{"formula": "aqueous [Au(C3H4N2)2(H2O)2]³⁺", "case": "square planar, singlet, ligand bound by 2 ring N, protonated at ring N ×2; ligand, in any protonation state: imidazole", "xc": "ωB97M-V/SMD//B3LYP-D4 with no outer waters", "intrinsic atomic orbital (IAO) charge of the Au atom [e]": 1.49, "mean intrinsic atomic orbital charge per imidazole ligand [e]": 0.49, "average H2O ligand charge (IAO) [e]": 0.26, "q_IAO(most positive H) [e]": 0.472}
{"formula": "[Au(NO3)2]⁻ in aqueous solution", "case": "linear, singlet, ligand bound by 2 O; ligand, in any protonation state: nitrate", "xc": "ωB97M-V/SMD//B3LYP-D4 with no outer waters", "intrinsic atomic orbital (IAO) charge of the Au atom [e]": 0.57, "mean IAO partial charge per coordinated NO3 [e]": -0.79}